Calculated properties

* a-In–Ga–Zn–O with cation ratio In:Ga:Zn = 1:4:1, O atom (bonded to 2 In, 1 Ga and 1 Zn; 2.46 Å from the defect) at interstitial H (charge +1; as a hydroxyl; nearest metals Zn at 2.4 Å, In at 2.7 Å, In at 2.8 Å, Zn at 2.9 Å and Ga at 3.2 Å): DFT (r2SCAN) (remark: not checked against measurements; a learned potential made the glass; without the cell's charged background, about 0.2 eV higher per unit of positive charge; with the core hole its sign may differ) initial-state ΔBE(O 1s) vs. the O mean in the defect-free film 0.28 eV, O 1s binding energy shift without final-state effects, relative to the same atom in the absence of the defect 0.17 eV
* Cu on Cu(111) by thermal ALD, Cu(P(CH₃)₃)Cp/N₂H₄, doses: 10 Pa for 2 s then 100 Pa for 10 s, with 5 s purges: a mean-field microkinetic model on r2SCAN+rVV10//rev-vdW-DF2 (worse than guessing on published processes) (remark: this model missed its lab check; the precursor already loosens a ligand as it lands; the model has no sink for the precursor's carbon, so any that stays limits growth; self-limited growth) net areal density of Cu atoms added per cycle at 200 °C 0.39 atoms/nm², net areal density of Cu atoms added per cycle at 300 °C 2.8 atoms/nm², net areal density of Cu atoms added per cycle at 400 °C 4.9 atoms/nm²
* Si, complex of aluminum at a substitutional site and sulfur at a substitutional site, total magnetic moment 0 μB for q = +1 and 1 μB for q = 0: r2SCAN + one-dimensional multiphonon theory with HSE06 coupling (remark: such values missed their lab check badly, and real capture can be far faster) σp (direct multiphonon, 300 K, q = 0) 3.2e-19 cm²
* an extra Ag atom in hydrogenated amorphous silicon carbonitride (SiCN:H) with 39% H, charge +1, Fermi level at mid-gap, mean over cells' lowest sites: DFT (r2SCAN) (remark: not checked against measurements; the glass is a bond-switching model; the glass settled further in some cells) dissolution energy relative to bulk Ag 2.21 eV, formation energy with μ_Ag set to the energy of an isolated Ag atom -0.66 eV
* Ge(111), with one H on each top Ge atom, etch step (*Ge)2GeH2 + H(g) → (*Ge)GeH3 + *Ge• (H• breaking the Ge-Ge back bond; once the site has reacted with 1 H2), 1.25 nm² cell: RPBE//r2SCAN+rVV10 (remark: not checked against measurements; includes the relief of any strain from the step before) reaction energy from separated reactants to product -1.33 eV
* Si diffusion along the Σ5 (210)[001] symmetric tilt grain boundary in bcc W: DFT (r2SCAN) (remark: this method missed its lab check; may depend on the cell's width) energy of the Si_W–V_W pair relative to the most stable Si state there 1.53 eV
* hexagonal La₂O₃ (#164), complex of fluorine on the oxygen site and zirconium on the lanthanum site, charge -1, spin 1/2, on the O site with 6 La at a mean 2.73 Å, about C1 symmetry, nucleus: La with 6 O at 2.35 to 2.93 Å and 1 F at 2.77 Å, with the most spin: PBEsol on HSE06 geometries (remark: the cell is far too small for this state; the isotropic part lacks core polarization) ¹³⁹La isotropic hyperfine coupling constant 33.7 MHz, anisotropic ¹³⁹La hyperfine coupling constant b (A∥ = a + 2b) 7.99 MHz
* adsorbed O monomer on the clean (001) surface of beta-Mo₂N: r2SCAN+rVV10 (remark: not checked against measurements; the slab's magnetism may be an artefact) adsorption energy referenced to the isolated gas-phase atom (negative if bound) -6.150 eV
* reaction Ti(CH3)2Cp2(g) + Si2H6(g) → TiSi2(s) + 2 CpH(g) + 1/2 C2H4(g) + 2 H2(g) + CH4(g): rev-vdW-DF2 (remark: this method missed its lab check, putting depositions too far uphill) ΔE_elec of reaction -0.47 eV, Gibbs reaction energy at 200 °C, all gases at 1 bar each -2.60 eV, Gibbs reaction energy at 300 °C, all gases at 1 bar each -3.03 eV, Gibbs reaction energy at 400 °C, all gases at 1 bar each -3.46 eV
* In-Zn-O in the amorphous phase (In:Zn at. ratio 1:5), O atom (neighbours Zn at 1.86 Å (which has 3 O), Zn at 1.95 Å (4 O), Zn at 2.14 Å (4 O), In at 2.17 Å (5 O); 2.46 Å from the defect) at an O vacancy (charge +2; the missing O was bonded to 1 In and 3 Zn; nearest metals Zn at 2.0 Å, Zn at 2.2 Å, Zn at 2.5 Å, In at 2.6 Å and In at 3.3 Å): DFT (r2SCAN) (remark: not checked against measurements; a learned potential made the glass; without the cell's charged background, about 0.2 eV higher per unit of positive charge; with the core hole its sign may differ) initial-state ΔBE(O 1s) vs. the O mean in the defect-free film 0.46 eV, O 1s binding energy shift without final-state effects, relative to the same atom in the absence of the defect 0.85 eV
* beta-Ga₂O₃, gold on the gallium site, Ga site with O coordination number 6 and average bond distance 2.00 Å, supercell moment 1 μB for charge -1, 0 μB for charge -2: hybrid DFT (HSE06) (remark: it has rearranged away from the named sites; a lower electronic state was found; such energies were too low in their lab check) vertical absorption energy for exciting an electron from the defect at charge -2 to the conduction band 2.24 eV
* (1̄11) crystal plane of beta-phase ZrF₄, as a surface, ligand transfer F* + Zn(C2H5)2 → C2H5* + ZnF(C2H5), which hands C2H5 to a top Zr atom (originally bonded to 6 F), simulation cell with a 1.80 nm² cross-section parallel to the surface: rev-vdW-DF2//r2SCAN+rVV10 (remark: not checked against measurements; the product has a lower form) energy of the separated products relative to the separated reactants 1.79 eV, energy change on desorption of the gaseous product 1.76 eV
* Ca/Ge co-substituted wurtzite GaN with cation-site fractions of 12.5% Ca and 12.5% Ge, unstressed, disorder represented by a single Ga₃₆Ca₆Ge₆N₄₈ quasirandom cell: DFT (r2SCAN) (remark: not checked against measurements) static dielectric constant in the c-plane, strain-clamped 10.51, static dielectric tensor component ε33 at fixed strain 11.27
* Pd_4/ZnO(101̄0) (wurtzite, bare surface), lowest-energy isomer identified, without surface reaction: HSE06+D3(BJ)//r2SCAN+rVV10 (remark: the same calculation in r2SCAN+rVV10 missed its lab check) energy gain per atom on clustering of isolated adatoms (positive if clustering is favorable) 0.63 eV, cohesive energy per atom of the adsorbed cluster, including its bonding to the surface, vs. free atoms (positive = bound) 2.39 eV, fragmentation energy into adsorbed clusters of 2 and 2 atoms 1.58 eV
* α-Al₂O₃ (#167), complex of germanium on the aluminum site and zinc on the aluminum site, q = +1, S = 1/2, approximately C1 symmetry: PBEsol on HSE06 geometries sum of Al atomic spin populations 0.00 electrons, sum of Ge atomic spin populations 0.00 electrons, sum of O atomic spin populations 0.86 electrons, sum of Zn atomic spin populations 0.14 electrons
* bare InAs(110), reaction Ga (adatom) + In (top layer) → Ga (top layer) + In (adatom) (incorporation of an adatom), cell cross-section 1.57 nm² parallel to the surface: r2SCAN+rVV10 (remark: not checked against measurements) E_incorp (negative if energetically favourable) -0.44 eV